Computed values

With LAK on r2SCAN geometries, we obtain for an O atom (neighbours Ga at 1.83 Å (which has 4 O), In at 2.10 Å (3 O), In at 2.23 Å (6 O); 4.22 Å from the defect) at an O vacancy holding one H (charge 0; as H on metal; the missing O was bonded to 2 In and 1 Zn; nearest metals Zn at 1.9 Å, In at 2.2 Å, In at 2.2 Å, In at 3.2 Å and Zn at 3.2 Å) in low-density a-InGaZnO4 (ρ = 5.53 g/cm³) (remark: not checked against measurements; a learned potential made the glass; it may ionize in a larger cell; this form is never the stable one in HSE06) a Fermi contact coupling A_iso of ¹⁷O of -77.0 MHz, a principal ¹⁷O hyperfine coupling constant of smallest magnitude of -65.0 MHz, a principal value of A(¹⁷O) with the second-largest magnitude of -65.0 MHz and a principal ¹⁷O hyperfine coupling constant of largest magnitude of -99.0 MHz.